Simulation summary

| formula | space group | case | theory | remark | result |
|---|---|---|---|---|---|
| CaB2S4 | Cc, #9 | neutral Ca vacancy defect, cell size N_atoms = 42 | r2SCAN | doubtful: two programs disagree under PBEsol | net spin magnetic moment per cell 2 μ_B |
| Cs2SrCdCl6 | Fm-3m, #225 | neutral Cs vacancy defect, cell size N_atoms = 30 | mBEEF | - | net spin magnetic moment per cell 0.998 μ_B; largest on-site spin moment 0.064 μ_B |
| Cd4Hg4S5Te3 | Pm, #6 | As dopant on a Te site (site 1 of 3), substitution level 1/6 | r2SCAN | doubtful: the moment doesn't fit the electron count, so bands are partly filled on this k-mesh | net spin magnetic moment per cell 0.667 μ_B; largest on-site spin moment 0.153 μ_B |
| InGa3Al2N6 | P31m, #157 | neutral N vacancy defect (next to 2 Al, 1 Ga and 1 In), cell size N_atoms = 36 | r2SCAN | - | net spin magnetic moment per cell 1 μ_B; largest on-site spin moment 0.085 μ_B |
| cotunnite HfO2 | - | Gd dopant on a Hf site, doped with 6.25% gadolinium | PBE0 | doubtful | net spin magnetic moment per cell 6.25 μ_B; largest on-site spin moment 6.834 μ_B |
| PbC4O4 | I41/amd | neutral O interstitial, 36-atom cell | mBEEF | - | net spin magnetic moment per cell 2 μ_B; largest on-site spin moment 1.442 μ_B |
| HfNb3O6 | R-3, #148 | Y dopant on a Hf site, substitution level 1/4 | HSE06 | doubtful | net spin magnetic moment per cell 1 μ_B |
| ordered In0.5Al0.5N | Pmn21, #31 | neutral In vacancy defect (site 2 of 2), cell size N_atoms = 32 | r²SCAN+D4 | - | net spin magnetic moment per cell 3 μ_B; largest on-site spin moment 0.572 μ_B |
| tetragonal LaVO4 | I41/amd | In substituting for V, 1 in 6 | HSE06 | doubtful | net spin magnetic moment per cell 0.000 μ_B; largest on-site spin moment 0.078 μ_B |
| La3NTe3 | C2/m, #12 | C dopant on a N site, substitution level 1/4 | r2SCAN | - | net spin magnetic moment per cell 1 μ_B; largest on-site spin moment 0.276 μ_B |
| Ba2AuInO4 | P4/mmm, #123 | neutral Ba vacancy defect, cell size N_atoms = 32 | r2SCAN | doubtful: the moment doesn't fit the electron count, so bands are partly filled on this k-mesh | net spin magnetic moment per cell 1.779 μ_B; largest on-site spin moment 0.161 μ_B |
| MgCd3Zn2O6 | R3, #146 | Ag dopant on a Cd site, substitution level 1/12 | r2SCAN | - | net spin magnetic moment per cell 1 μ_B; largest on-site spin moment 0.305 μ_B |
| CsHg2InSe4 | I222, #23 | As dopant on a Se site, substitution level 1/16 | r²SCAN+D4 | - | net spin magnetic moment per cell 1 μ_B; largest on-site spin moment 0.475 μ_B |
| K6Fe2O5 | Cm, #8 | neutral K vacancy defect (4-fold site), cell size N_atoms = 26 | LDA+U | - | net spin magnetic moment per cell 1 μ_B; largest on-site spin moment 3.672 μ_B |
| MnBiSe2I | C2/m | Si substituting for Bi, 25% Si | r2SCAN | not the ground state | net spin magnetic moment per cell 19 μ_B; largest on-site spin moment 4.588 μ_B |
| GdTaO4 | P2/c, #13 | Mo dopant on a Ta site, doped with 12.5% molybdenum | PBEsol | - | net spin magnetic moment per cell 57 μ_B; largest on-site spin moment 6.875 μ_B |
| Ti2Pt2GeSi | R3m, #160 | neutral Ge vacancy defect (site 2 of 2), cell size N_atoms = 48 | rev-vdW-DF2 | doubtful | net spin magnetic moment per cell 0.224 μ_B; largest on-site spin moment 0.040 μ_B |
| LiRuF6 | P312 | neutral Xe interstitial, 24-atom cell | r2SCAN | - | net spin magnetic moment per cell 6.999 μ_B; largest on-site spin moment 2.137 μ_B |
| ordered InP0.5As0.5 | P3m1, #156 | Si dopant on a P site (site 3 of 4), substitution level 1/12 | PBEsol | doubtful | net spin magnetic moment per cell 0.172 μ_B; largest on-site spin moment 0.022 μ_B |
| ordered Bi2S1.5Te1.5 | Cm, #8 | neutral Te on the Bi site (site 3 of 4), cell size N_atoms = 30 | HSE06 | doubtful | net spin magnetic moment per cell 0.500 μ_B; largest on-site spin moment 0.140 μ_B |
| ZnReF6 | R-3 | Al substituting for Zn, 1 in 4 | r2SCAN | - | net spin magnetic moment per cell 11 μ_B; largest on-site spin moment 1.783 μ_B |
| RbAmCO5 | P63/mmc, #194 | Zr dopant on an Am site, doped with 16.7% zirconium | r2SCAN | - | net spin magnetic moment per cell 19 μ_B; largest on-site spin moment 3.384 μ_B |
| Ga6P3AsSb2 | P3m1, #156 | Ge dopant on a Sb site (site 2 of 2), substitution level 1/6 | LDA | doubtful | net spin magnetic moment per cell 0.000 μ_B; largest on-site spin moment 0.000 μ_B |
| CaI2 | - | Se dopant on an I site in a sheet, substitution level 1/24 | r²SCAN+rVV10 | - | net spin magnetic moment per cell 1 μ_B; largest on-site spin moment 0.666 μ_B |
| K2IrBr6 | C2/m, #12 | neutral Br on the Ir site, cell size N_atoms = 36 | BEEF-vdW | doubtful | net spin magnetic moment per cell 1.63 μ_B |
| PbO | P4/nmm, #129 | Re dopant on a Pb site, substitution level 1/16 | HISS | - | net spin magnetic moment per cell 3 μ_B; largest on-site spin moment 1.444 μ_B |
| ZrSiC2 | P3m1, #156 | Ta dopant on a Zr site (site 4 of 4), doped with 8.33% tantalum | PBEsol | doubtful | net spin magnetic moment per cell 0.447 μ_B; largest on-site spin moment 0.043 μ_B |
| Sr3GeO5 | P-43m, #215 | Al dopant on a Ge site, substitution level 1/4 | r2SCAN | - | net spin magnetic moment per cell 1 μ_B; largest on-site spin moment 0.236 μ_B |
| Li2CrO4 | R-3, #148 | N dopant on an O site (site 3 of 4), substitution level 1/24 | PBEsol | - | net spin magnetic moment per cell 1 μ_B; largest on-site spin moment 0.495 μ_B |
| NaSrBO3 | P21/c | Pb substituting for Na, 1 in 8 | r2SCAN | - | net spin magnetic moment per cell 1 μ_B; largest on-site spin moment 0.154 μ_B |
| Ba2LaRuO6 | P-1, #2 | neutral O vacancy defect (site 3 of 3), cell size N_atoms = 30 | r2SCAN | not the ground state | net spin magnetic moment per cell 7 μ_B; largest on-site spin moment 1.556 μ_B |
| Ba3V2O8 | R-3m, #166 | Hf dopant on a vanadium site, substitution level 1/4 | r2SCAN | - | net spin magnetic moment per cell 1 μ_B; largest on-site spin moment 0.391 μ_B |